hybrid DFT (HSE06) gives tetragonal RhPb2 (I4/mcm) (r2SCAN structure) a Fermi velocity averaged over the Fermi surface of 7.69 ×10⁵ m/s.
DD-RSH-CAM predicts that the Na interstitial in tetragonal barium titanate (remark: the perfect host is probably unstable at 0 K) has a shortest Na–O separation, defect charge +1 of 2.05 Å and a shortest Na–O separation, defect charge 0 of 2.05 Å.